Simulation summary

Ti3WP6O24 in R3, rhombohedral was studied in r2SCAN shifted to the HSE06 gap, where its refractive index in the long-wavelength limit equals 1.86, its high-frequency dielectric constant equals 3.46, its real refractive index (589 nm) equals 1.92, its long-wavelength refractive-index anisotropy equals 0.018, its Δn at 589 nm equals 0.022 and its constringence equals 18.
MoGaMgO4 in Imma, orthorhombic was studied in r2SCAN+U shifted to the HSE06 gap, where its refractive index in the long-wavelength limit equals 2.07, its high-frequency dielectric constant equals 4.28, its real refractive index (589 nm) equals 2.13, its long-wavelength refractive-index anisotropy equals 0.106, its Δn at 589 nm equals 0.131 and its constringence equals 20.
ZnAgSr2F8 in P-1, triclinic was studied in r2SCAN shifted to the HSE06 gap, where its refractive index in the long-wavelength limit equals 1.54, its high-frequency dielectric constant equals 2.36, its real refractive index (589 nm) equals 1.55, its long-wavelength refractive-index anisotropy equals 0.106, its Δn at 589 nm equals 0.122 and its constringence equals 38.
Sc2Sr2BaO6 in I4/mmm, tetragonal was studied in r2SCAN shifted to the HSE06 gap, where its refractive index in the long-wavelength limit equals 1.90, its high-frequency dielectric constant equals 3.63, its real refractive index (589 nm) equals 1.94, its long-wavelength refractive-index anisotropy equals 0.059, its Δn at 589 nm equals 0.064 and its constringence equals 35.
Within r2SCAN shifted to the HSE06 gap, RuTaLiSi in F-43m, cubic is found to have a refractive index in the long-wavelength limit of 4.20, a high-frequency dielectric constant of 17.7, a real refractive index (589 nm) of 5.43, a photon energy at which the direct absorption coefficient reaches 1 μm⁻¹ of 2.25 eV, a theoretical onset–gap separation (E_onset − E_gap) of 1.12 eV and a photon energy at which the direct absorption coefficient reaches 10 μm⁻¹ of 2.27 eV.
Within r2SCAN+rVV10 shifted to the HSE06 gap, C34H35N3O2 in P1, triclinic is found to have a refractive index in the long-wavelength limit of 1.78, a high-frequency dielectric constant of 3.18, a real refractive index (589 nm) of 1.84, a long-wavelength refractive-index anisotropy of 0.327, a Δn at 589 nm of 0.390 and a constringence of 18.
Within r2SCAN+U shifted to the HSE06 gap, V3SnO8 in Cm, monoclinic is found to have a refractive index in the long-wavelength limit of 2.55, a high-frequency dielectric constant of 6.52, a real refractive index (589 nm) of 2.40, a long-wavelength refractive-index anisotropy of 0.319, a Δn at 589 nm of 0.651 and a photon energy at which the direct absorption coefficient reaches 1 μm⁻¹ of 1.34 eV.
GaK2SbBr6 in R3, rhombohedral was studied in r2SCAN+rVV10 shifted to the HSE06 gap, where its refractive index in the long-wavelength limit equals 2.35, its high-frequency dielectric constant equals 5.55, its real refractive index (589 nm) equals 2.74, its long-wavelength refractive-index anisotropy equals 0.027, its Δn at 589 nm equals 0.019 and its photon energy at which the direct absorption coefficient reaches 1 μm⁻¹ equals 1.40 eV.
Ti4ScBiBa4O15 in Cmmm, orthorhombic was studied in r2SCAN shifted to the HSE06 gap, where its refractive index in the long-wavelength limit equals 2.34, its high-frequency dielectric constant equals 5.47, its real refractive index (589 nm) equals 2.44, its long-wavelength refractive-index anisotropy equals 0.015, its Δn at 589 nm equals 0.017 and its constringence equals 17.
Within r2SCAN shifted to the HSE06 gap, KNa2P3O6N3H3·2H2O in P-1, triclinic is found to have a refractive index in the long-wavelength limit of 1.57, a high-frequency dielectric constant of 2.47, a real refractive index (589 nm) of 1.58, a long-wavelength refractive-index anisotropy of 0.025, a Δn at 589 nm of 0.025 and a constringence of 73.
Within r2SCAN+U shifted to the HSE06 gap, double perovskite MnCoSm2O6 is found to have a refractive index in the long-wavelength limit of 2.37, a high-frequency dielectric constant of 5.60, a real refractive index (589 nm) of 2.55, a long-wavelength refractive-index anisotropy of 0.038, a Δn at 589 nm of 0.050 and a constringence of 7.3.
Within r2SCAN shifted to the HSE06 gap, PdZnHgF6 in P-31c, trigonal is found to have a refractive index in the long-wavelength limit of 1.68, a high-frequency dielectric constant of 2.84, a real refractive index (589 nm) of 1.72, a long-wavelength refractive-index anisotropy of 0.036, a Δn at 589 nm of 0.037 and a constringence of 26.
Within r2SCAN+rVV10 shifted to the HSE06 gap, C4H14Br2N2 in P21/c, monoclinic is found to have a refractive index in the long-wavelength limit of 1.65, a high-frequency dielectric constant of 2.73, a real refractive index (589 nm) of 1.67, a long-wavelength refractive-index anisotropy of 0.021, a Δn at 589 nm of 0.022 and a constringence of 45.
Experimentally, TiFeO3 (ilmenite, R-3) has a refractive index of 2.7 (at 589 nm, in the basal plane). Within r2SCAN+U shifted to the HSE06 gap, TiFeO3 in Cmcm, orthorhombic is found to have a refractive index in the long-wavelength limit of 1.93, a high-frequency dielectric constant of 3.74, a real refractive index (589 nm) of 2.00, a long-wavelength refractive-index anisotropy of 0.129, a Δn at 589 nm of 0.123 and a photon energy at which the direct absorption coefficient reaches 1 μm⁻¹ of 2.99 eV.
Within r2SCAN+rVV10 shifted to the HSE06 gap, Cs4La3BiS8 in R-3m is found to have a refractive index in the long-wavelength limit of 2.26, a high-frequency dielectric constant of 5.10, a real refractive index (589 nm) of 2.39, a long-wavelength refractive-index anisotropy of 0.109, a Δn at 589 nm of 0.141 and a constringence of 13.
AgRb3S2 in R-3c, rhombohedral was studied in r2SCAN+rVV10 shifted to the HSE06 gap, where its refractive index in the long-wavelength limit equals 1.87, its high-frequency dielectric constant equals 3.50, its real refractive index (589 nm) equals 1.95, its long-wavelength refractive-index anisotropy equals 0.186, its Δn at 589 nm equals 0.220 and its constringence equals 15.